Formula, Space group, Theory, Result
iron osmium bromide (Fe₂OsBr₈), C2/m, r2SCAN+U+rVV10, field gradient Vzz (Os) 37.6 ×10²¹ V/m²; field gradient's asymmetry (Os) 0.08; quadrupole coupling size (Os) 783 MHz; highest NQR line (Os) 392 MHz
intermetallic NbRuRhPt, Pmmm, DFT (r2SCAN), field gradient's asymmetry (Rh) 0.49; field gradient Vzz (Pt) 4.52 ×10²¹ V/m²; field gradient's asymmetry (Pt) 0.08